Simulation summary

Compound; Symmetry; Functional; Result
hexagonal FeY; P63/mmc; PBEsol; "density of states within about 0.2 eV of the Fermi energy 1.074 states/eV per atom; mean carrier speed at the Fermi energy 2.840 10⁵ m/s"
tetragonal Sn2CaSrO6; P4/mmm; AM05; enthalpy of formation -2.2 eV/atom
ZnAl3AsTe4; P1; r2SCAN; "mass per unit volume 4.635 g/cm³; average nearest-neighbour interatomic distance 2.535 Å; cell parameter a 7.262 Å; lattice constant b 7.272 Å; unit-cell parameter c 11.12 Å; mean Al-site bond distance (CN = 4) 2.600 Å"
rhombohedral RhOsSr2O6; R-3; r2SCAN; average volume per atom 12 A^3/atom